First-principles data

DFT-r2SCAN gives oxygen vacancy, low-density amorphous InGaZnO4, 4.75 g/cc (EF = E_CBM, μ = ½E(O2)) (remark: a learned potential made the glass; not checked against measurements) a standard deviation of the formation energy over sites, charge state +2 of 0.63 eV and a standard deviation of the formation energy over sites, charge state 0 of 0.45 eV.